Calculated properties

formula & space group & case & theory & remark & result \\
\hline
single Ru adatom on monolayer h-BN under 3% of biaxial tension & - & - & transition-state theory on rev-vdW-DF2 with r2SCAN+rVV10's prefactor & the same calculation in r2SCAN+rVV10 missed its lab check on barriers & single-path hopping rate in the most favourable direction at 25 °C 200000 s⁻¹; single-path hopping rate in the most favourable direction at 100 °C 5.5e+06 s⁻¹; single-path hopping rate in the most favourable direction at 250 °C 2.5e+08 s⁻¹; single-path hopping rate in the most favourable direction at 400 °C 2e+09 s⁻¹ \\
inverse spinel zinc orthostannate & P4122, no. 91 & Mo_{Zn}, Wyckoff 4a site with 6 O neighbours, mean distance 2.13 Å, under the most favourable growth conditions, Δμ_Mo = -0.86 eV and Δμ_Zn = -0.48 eV relative to the elemental phases & r2SCAN with HSE06 band edges & a lower state may be missing; not checked against measurements & E_f(q = +2, E_F = E_VBM) -4.16 eV; E_f(q = +1, E_F = E_VBM) -1.84 eV; formation energy with the Fermi level at midgap -0.88 eV \\
wurtzite GaN & P63mc & Mg on Ga's site next to Mn on Ga's site, charge -1, spin 2, about Cs symmetry, nucleus: Ga with 4 N at 1.92 to 1.96 Å, 3.21 Å from the atom with the most spin, mean of 2 alike & HSE06 & the isotropic part lacks core polarization & smallest-magnitude principal value of the ⁶⁹Ga hyperfine tensor 9.26 MHz; ⁶⁹Ga principal hyperfine coupling constant (second largest in magnitude) 10.1 MHz; gallium-69 hyperfine parameter along the principal axis of strongest coupling 11.9 MHz \\
Al(C2H5)3 adsorbed on Al-terminated θ-CuAl2(001) precovered with 2.2 hexafluoroacetylacetonate groups per square nanometre & - & 1.83 nm² cell, hfac: hexafluoroacetylacetonate & RPBE//rev-vdW-DF2 & the same calculation in rev-vdW-DF2 missed its lab check on clean surfaces; the layer rearranges into a lower form than its reference; the search may have missed a lower arrangement of the layer & chemisorption or physisorption energy (negative if bound) 0.45 eV \\
hydroxylated rutile SnO2(110), with 4.7 terminal OH and 4.7 bridging OH per nm² & - & C atom (in CH3In; bonded to 3 H and In) of the adsorbed product of the step O-H* + O-InMe2* → (O)2InMe* + CH4 (earlier: InMe3 binds at O-H and loses Me as CH4), coverage 0.78 per nm² & r2SCAN ΔSCF on r2SCAN+rVV10 geometries & not checked against measurements; the product may have lower forms & ΔBE(C 1s) vs. C bonded to 3 H and In in InMe3(g) -0.04 eV; initial-state part of the C 1s shift relative to C bonded to 3 H and In in gaseous InMe3 1.00 eV; screening contribution to the C 1s binding-energy shift relative to C bonded to 3 H and In in trimethylindium vapour -1.04 eV \\
a shorted capacitor of polar (Pca21) HfO2 (001) between Ti-ended TiN(111) electrodes & - & 8 cation planes thick, rock-salt TiN strained to fit the film, abrupt single-domain model, polarization counted from cubic fluorite, with 1/2 O removed and 1/2 N added for each outermost cation at its top interface, at the bottom electrode & PBEsol with a finer k-mesh on r2SCAN+rVV10 geometries & the same calculation in r2SCAN+rVV10 missed its lab check; a band edge is near the Fermi level in r2SCAN+rVV10, so carriers may spill into the film; electrons in the film probably pin an interface's barrier; includes any change in the interface's bonding & Φ_n(P away from electrode) − Φ_n(P toward electrode) -0.22 eV \\
TiN(100) after 2.8 per nm² N-to-3 F replacements on the bare surface & - & recoil ejection of F from the surface, F recoil perpendicular to and away from the surface, site 2.13 Å below the outermost atom, 4 F–Ti surface bonds, cell area 0.71 nm², 0 K & PBEsol on r2SCAN geometries & not checked against measurements & neutral F removal energy at frozen geometry 6.33 eV \\
the reaction CH3OH* → CH2OH* + H* on Ru(10-15) precovered with 8.9 CO per nm² & - & 1.35 nm² cell & RPBE//rev-vdW-DF2 & not checked against measurements; the search may have missed a lower arrangement of the layer & reaction energy with each species adsorbed separately 0.69 eV \\
the aqueous conversion of [Ge(C6H4O2)(H2O)] (trigonal pyramidal, singlet, ligand bound by 2 phenolic O) to [Ge(C6H4O2)] (bent, singlet, ligand bound by 2 phenolic O) & - & balanced by liquid water; ligand, in any protonation state: catecholate & ωB97M-V/SMD//B3LYP-D4 with no outer waters & not checked against measurements & standard-state Gibbs free energy change (25 °C) 9.0 kJ/mol \\
fluorinated wurtzite ZnO(10-10) (F coverage 11.9 nm⁻²) & - & Cl atom (bonded to 2 Zn of the surface) of reacted SiHCl3 (split into Cl2HSi (on O) and Cl (on Zn)), areal coverage of 0.75 per square nanometer & r2SCAN+rVV10 & the surface is metastable, as it has a lower form; other products may be lower & Cl–Zn(surf) bond length 2.28 Å; height along the surface normal, measured from the adsorbate-free slab's topmost heavy atom 1.7 Å \\
H-saturated Ge(100)-2×1 (two H per dimer, one on each Ge) & - & band of the antisymmetric N-C stretch of CH3 bonded to N (3 modes per cell) at the reacting site after the step Ge-H* + Hf(NMe2)4 → Ge-Hf(NMe2)3* + HNMe2, 1.3 nm² surface cell & PBEsol & not checked against measurements; the product may have lower forms; rough, from few k-points & per-cell infrared absorption intensity summed over x and y in the surface plane 98 km/mol \\
an adlayer of atomic F on Al-terminated D023-ZrAl3(110) & - & 1.47 nm² cell & rev-vdW-DF2 & not checked against measurements & adsorbate formation energy averaged over the layer, 0.7 nm⁻², with the chemical potential set by F2(g) -4.61 eV; adsorbate formation energy averaged over the layer, 2.0 nm⁻², with the chemical potential set by F2(g) -4.61 eV \\